Computed values

When gallium-site cadmium (CdGa) in GaAlSb$_{2}$ (No. 115) (ordered alloy) is calculated with HSE06, the nearest-neighbour Cd–Sb distance, charge state 0 is 2.75 Å, the off-center distance of the Cd dopant, charge state 0 is 0.01 Å, the nearest-neighbour Cd–Sb distance, charge state -1 is 2.76 Å and the off-center distance of the Cd dopant, charge state -1 is 0.01 Å.